First-principles data

Be4SnS4 (P3m1) by r²SCAN+rVV10 => ΔH_f -1.06 eV atom⁻¹
tetragonal ZrMgN2 (I4_1/amd, No. 141) by the RPA on formation and cohesion (on r²SCAN's orbitals) => atomisation energy per atom within the random phase approximation (RPA) 5.74 eV atom⁻¹
Mn2Ni2SbAs (F-43m) by DFT-r2SCAN => magnetic moment 1.34 Bohr magnetons per atom
monoclinic VTi2O5 (C2/c, No. 15) by r²SCAN+U => site magnetic moment (max.) 2.02 μB, saturation magnetization 0.00 T, lowest energy among non-FM spin configurations, referenced to FM -4 meV per magnetic atom
monoclinic Bi4Sn2Cu2Sr (P2_1/m, No. 11) by DFT-r2SCAN => ΔH_f -0.19 eV atom⁻¹
monoclinic MoGa2BaS6 (P2_1, No. 4) by DFT-r2SCAN => ρ 3.70 g cm⁻³, decomposition energy ΔE_d (compound minus competing phases) 57 meV per atom
triclinic HfCu2O4 (P-1, No. 2) by DFT-r2SCAN => ρ 8.01 g cm⁻³, decomposition energy ΔE_d (compound minus competing phases) 90 meV per atom, atomization energy per atom 5.62 eV atom⁻¹
monoclinic Bi4CaSr3Fr4 (Pm, No. 6) by DFT-HSE06 => bulk modulus K at the HSE06 level 18 GPa, shear modulus (HSE06) 10 GPa, modulus of elasticity (HSE06) 26 GPa